We ran r2SCAN on the Cl interstitial in rhombohedral BTO (R3m) (remark: this charge state isn't settled) and found that its nearest-neighbour Cl–O distance, charge state +4 is 1.82 Å.

When the Cl interstitial in β-gallium(III) oxide is calculated with DD-RSH-CAM, the nearest-neighbour Cl–O distance, charge state +1 is 1.81 Å and the nearest-neighbour Cl–O distance, charge state -1 is 2.34 Å.

We ran r2SCAN on interstitial Cl in WO3 (P21/c) and found that its nearest-neighbour Cl–O distance, charge state +3 is 1.58 Å, its nearest-neighbour Cl–O distance, charge state +1 is 1.66 Å and its nearest-neighbour Cl–W distance, charge state -1 is 2.36 Å.

We ran HSE06 on the Cl interstitial in B-tantala (remark: this charge state isn't settled) and found that its nearest-neighbour Cl–O distance, charge state +5 is 1.50 Å, its nearest-neighbour Cl–O distance, charge state +3 is 1.57 Å, its nearest-neighbour Cl–O distance, charge state +1 is 1.77 Å and its nearest-neighbour Cl–O distance, charge state -1 is 2.44 Å.